First-principles data

compound  symmetry  case  method  volume [Å³/atom]
Zr2PdAl3  R-3m  -1.5% uniaxial strain along [1-100]  optB88-vdW  17.5
Be1 Br1 I3 Zn1  P1  -  MACE-MPA-0+D3(BJ) (machine-learned potential)  33.8
Al2 Ni1  Cmcm  -  r²SCAN+SOC  13.1
N2 Ta1 Zn1  I4_1/amd  -  TM  10.3
As1 Ba1 Br1 Sr1  R3m  -  DFT (PBEsol)  34.7
Sn4S5  I4/m  -  optB88-vdW  25.0
Br3 Cl3 Cs1 Ge1 Sc1  P1  -  DFT (r2SCAN)  36.4
PbHg3S4  I-42m  -  DFT (PBEsol)  27.4